Q: What does r2SCAN+rVV10 give for HF on the α-Al2O3(1-102) facet, hydroxylated with 4.1 terminal and 4.1 bridging OH per nm² (coverage 0.82 per nm², reacted: split into F (on Al) and H (on O), 1 F-H bond opened) (remark: not checked against measurements)?
A: The reactive adsorption energy from the gas (negative if exothermic) is -2.61 eV.